DFT results

crystal & symmetry & theory & modulus of rigidity (G) [GPa] & modulus of elasticity [GPa] \\
\hline
C2 S1 Sc4 & Cmcm & DFT (r2SCAN) & 81 & 199 \\
strontium gallate & P2_1/c & DFT (r2SCAN) & 38 & 98 \\
zincblende gallium bismide & - & r2SCAN+rVV10 & 24 & 61 \\
Hf1 N3 Ta1 & Pnma & DFT (r2SCAN) & 129 & 335 \\